Simulation summary

| formula | symmetry | theory | remark | highest phonon wavenumber at q = 0 (without LO–TO splitting) [1/cm] |
|---|---|---|---|---|
| Ge4SSeTe2 | R3m, rhombohedral | DFT-PBEsol | without LO-TO splitting | 224 |
| Ta2TiCo9 | P-3m1, trigonal | PET-MAD-S 1.6 (machine-learned potential) | without LO-TO splitting | 278 |